Calculated properties

At the LDA level, B4P3As (space group I-42m) shows a theoretical Eg^dir of 1.526 eV.

According to HISS, C₁₀H₈N₂S₂ (space group P2₁/c) (2 GPa) has a theoretical Eg^dir of 4.070 eV and a harmonic mean of the directional hole effective masses of 1.027 m0.